the reaction CH3C(C)C(CH2)CH3* → CH3C(CH2)C(C)CH2* + H* on Ru(10-15) by harmonic transition-state theory on optB88-vdW//rev-vdW-DF2 (remark: the same calculation in rev-vdW-DF2 missed its lab check on barriers) → log10 k_fwd (s⁻¹) at 200 °C 11.5, log10 k_fwd (s⁻¹) at 300 °C 11.7, log10 k_fwd (s⁻¹) at 400 °C 11.9, log10 of the reverse rate coefficient in s⁻¹ per surface site at 300 °C, for unit coverages of the reacting species 7.2